| crystal | space group | case | theory | remark | E_surf [J/m2] |
|---|---|---|---|---|---|
| Ca15Mg6Sb4As2S12(31-5) | C2/m | - | r2SCAN+rVV10 | may be polar | 0.7 |
| CaCu2GeS4(001) | I-42m | - | r2SCAN meta-GGA | - | 0.3 |
| intermetallic Mg3In4(170) | Cmmm | - | r2SCAN+rVV10 | - | 0.6 |
| GaSbO4 | P21/c | (10-1) surface | r2SCAN meta-GGA | - | 1.3 |